Calculated properties

We ran PBEsol on HSE06 geometries on N on O's site next to N on O's site in HfO2 (Pca21) (charge +1, spin 1/2, on the O site with 3 Hf at a mean 2.10 Å and the O site with 3 Hf at a mean 2.10 Å, about C1 symmetry, nucleus: Hf with 5 O at 2.03 to 2.19 Å and 2 N at 2.05 to 2.19 Å, 2.05 Å from the atom with the most spin) (remark: the electron may be partly the host's own; the isotropic part lacks core polarization) and found that its isotropic ¹⁷⁷Hf hyperfine coupling a is -12.3 MHz and its axial ¹⁷⁷Hf hyperfine coupling b (A∥ = a + 2b) is 1.69 MHz.